DFT results

Zr5C3N2 in C2/m / r2SCAN / unit-cell parameter a: 5.708 Å / b: 3.297 Å / lattice constant c: 13.62 Å